[r2SCAN] Ba3ZnAl4(001) surface (Pmmn), top layer Ba, then ZnAl2: mean of the two principal surface stresses (tension positive) = 0.0 N/m